Computed values

* Zr in P63/mmc, in tension along [2-1-10], other stresses relaxed: r2SCAN lowest phonon frequency (over a small supercell's wavevectors without the translations, negative if imaginary, at 4.4% tensile strain) 0.65 THz
* Nb in Im-3m, fully relaxed (110)[001] shear deformation: r2SCAN (remark: the structure may change to another form before the highest stress; past the first instability in r2SCAN) lowest phonon frequency (over a small supercell's wavevectors without the translations, negative if imaginary, at 35% shear strain) -1.16 THz
* Al3Pd2 in P-3m1, D5₁₃, shear plane (10-11), shear direction [-12-10], other five stress components held at zero: r2SCAN (remark: the indices depend on the axes' setting, which may be turned 180° about c from the usual one; past the first instability in r2SCAN) lowest phonon frequency (over a small supercell's wavevectors without the translations, negative if imaginary, at 24.5% shear strain) -0.81 THz
* Ag in Fm-3m, fully relaxed (110)[001] shear deformation: r2SCAN lowest phonon frequency (over a small supercell's wavevectors without the translations, negative if imaginary, at 14% shear strain) 1.00 THz
* Ni2Si in Pnma, Co2Si structure with b < a < c, sheared on the (010) plane in the [100] direction, remaining stresses relaxed to zero: r2SCAN lowest phonon frequency (of the zone-centre optical modes, negative if imaginary, at 12.2% shear strain) 2.53 THz
* AlV2C in P6_3/mmc, MAX structure, stretched along [2-1-10] with every other stress component held at zero: r2SCAN (remark: run without spin, though a magnetic state lies lower at the highest stress) lowest phonon frequency (over a small supercell's wavevectors without the translations, negative if imaginary, at 12.5% tensile strain) 3.22 THz, lowest phonon frequency (over a small supercell's wavevectors without the translations, negative if imaginary, at 17.5% tensile strain) 2.04 THz